{"formula": "IrPtNi4Al6", "sg": "P1", "case": "Hg substituting for Al (site 4 of 6), 1 in 18", "xc": "r2SCAN+SOC", "remark": "doubtful: it includes the strain energy of another functional's geometry", "substitution energy [eV]": 2.36}
{"formula": "Hf3N4Ta", "sg": "Pmm2", "case": "hafnium-site zirconium (Zr_Hf) (site 2 of 3), 1/12 substitution", "xc": "MS-B86bl", "remark": "doubtful: it includes the strain energy of another functional's geometry", "substitution energy [eV]": -0.06}
{"formula": "Nb2S8TaW", "sg": "P-6m2", "case": "sulfur-site selenium (Se_S) (site 3 of 4), 1/32 substitution", "xc": "optB88-vdW", "remark": "doubtful: it includes the strain energy of another functional's geometry", "substitution energy [eV]": 0.68}
{"formula": "Ni7Ta", "sg": "P-6m2", "case": "nickel-site palladium (Pd_Ni) (site 1 of 3), 1/21 substitution", "xc": "optB88-vdW", "remark": "doubtful: it includes the strain energy of another functional's geometry", "substitution energy [eV]": -0.06}
{"formula": "Y4CuSn8", "sg": "Pmm2", "case": "Lu substituting for Y (site 2 of 4), 1 in 8", "xc": "SG4", "remark": "doubtful: it includes the strain energy of another functional's geometry", "substitution energy [eV]": 0.36}
{"formula": "Sr2Bi2O5", "sg": "Pnma", "case": "Si substituting for Bi (site 2 of 2), 1 in 8", "xc": "r2SCAN", "substitution energy [eV]": -2.87}
{"formula": "As5Ga6Sb", "sg": "Pmm2", "case": "arsenic-site tin (Sn_As) (site 2 of 3), 1/20 substitution", "xc": "SG4", "remark": "doubtful: it includes the strain energy of another functional's geometry", "substitution energy [eV]": 1.23}
{"formula": "Hf5N4", "sg": "R-3m", "case": "hafnium-site zirconium (Zr_Hf) (site 1 of 3), 1/20 substitution", "xc": "PBEsol", "substitution energy [eV]": -0.13}
{"formula": "CuSbYb", "sg": "Cmc2_1", "case": "antimony-site tin (Sn_Sb), 1/8 substitution", "xc": "HSE06", "remark": "doubtful: it includes the strain energy of another functional's geometry", "substitution energy [eV]": 0.85}
{"formula": "Co3Ti4", "sg": "R-3", "case": "titanium-site hafnium (Hf_Ti) (next to 7 Co and 7 Ti), 1/16 substitution", "xc": "PBEsol", "substitution energy [eV]": 0.29}
{"formula": "Se4Ti3", "sg": "P6_3/m", "case": "titanium-site hafnium (Hf_Ti), 1/12 substitution", "xc": "r2SCAN+SOC", "remark": "doubtful: it includes the strain energy of another functional's geometry", "substitution energy [eV]": -0.03}
{"formula": "GeHf2", "sg": "I4/mcm", "case": "hafnium-site niobium (Nb_Hf), 1/16 substitution", "xc": "r2SCAN", "substitution energy [eV]": 0.30}